At the DFT-r2SCAN level, NdMn7O12 (Im-3) shows a shear modulus of 83 GPa and a Young's modulus of 219 GPa. According to DFT-r2SCAN, thortveitite-type cadmium pyrovanadate has a shear modulus of 30 GPa and a Young's modulus of 81 GPa.